First-principles data

Within PBE+D3(BJ), barium strontium lead oxide (Ba₂SrPbO) [#123] is found to have an average volume per atom of 32 Å3/atom.
manganese iron germanide (MnFeGe₂) [#4] was studied in GGA-PBE, where its DOS near EF (about ±0.2 eV) equals 0.696 states/eV per atom, its spin polarization around the Fermi energy equals -64.47 % and its maximum site-projected spin moment equals 1.956 μB.
The (100) surface plane of rutile (TiO₂) (4.6 Å film) was studied in r²SCAN (remark: doubtful: it includes the strain energy of another functional's geometry), where its surface energy equals 0.9 J m-2. Measurements on TiO2 (rutile, P42/mnm) find a mean surface energy of 2.2 J/m² (calorimetry).
The (110) surface of L10 PdNi [P4/mmm] (5.6 Å film) was studied in EAM (force field), where its surface energy equals 1.6 J m-2.
Within GGA-PBEsol, a neutral In-site vacancy (VIn) (site 6 of 6) in ordered InP₀.₅As₀.₅ [#25] (24-atom cell, from the pure elements) is found to have an E_f of 3.5 eV.
Within MACE-MPA-0+D3(BJ) (machine-learned potential), Ta substituting for Sn (site 2 of 2) in Ti2Sn2S7Se [P3m1] (1 in 6) is found to have an energy of substitution of -1.3 eV.
Within r²SCAN, Cu₂Ag₄GaSn intermetallic [#38] is found to have an average bond length from Ag to its 12 closest atoms of 2.858 Å.
The (100) surface plane of indium aluminum oxide (InAlO₃) [#12] (12.6 Å film) was studied in WC (remark: doubtful: it includes the strain energy of another functional's geometry), where its surface energy equals 0.6 J m-2.
An isolated sheet of ordered In₀.₅Ga₀.₅S was studied in PW91 (remark: doubtful: it includes the strain energy of another functional's geometry), where its enthalpy of mixing from the two-dimensional end members InS and GaS of the same structure type equals 7.746 meV per atom.
CrNi3 [P-6m2] was studied in r²SCAN (remark: doubtful: it includes the strain energy of another functional's geometry), where its E_form equals 0.2 eV atom⁻¹.
Within r2SCAN+D3(BJ), an isolated sheet of ordered In₀.₅Ga₀.₅Se [#164] (3 layers) is found to have a cleavage energy of 0.3 J m-2.
Within SevenNet-0 (machine-learned potential), titanium cobalt nickel silicide (TiCoNiSi₆) [#107] is found to have a C44 of 52.24 GPa.
Within PBE+D3(BJ), a neutral Te-on-Se antisite (site 1 of 2) in In3GaTe2Se2 [P3m1] (32-atom cell, from the pure elements) (remark: doubtful) is found to have an E_f of 0.4 eV.
An isolated sheet of tin oxide (SnO) [#31] (4 layers) was studied in PBE+D3(BJ), where its average nearest-neighbor distance ⟨dNN⟩ equals 2.157 Å, its thickness between the outermost atoms equals 19.96 Å and its mean spacing of neighbouring layers equals 5.754 Å.
Within SevenNet-0 (machine-learned potential), Ca₄OF₆ [#137] is found to have a compression modulus of 74 GPa.
Within EAM (force field), Ag₃Pb intermetallic [#225] is found to have a G_VRH of 12.30 GPa, a Young's modulus (Voigt–Reuss–Hill average) of 35.31 GPa, a maximum zone-centre vibrational frequency of the computational cell of 124.4 cm^-1 and a polycrystalline Poisson's ratio ν (Hill average) of 0.435.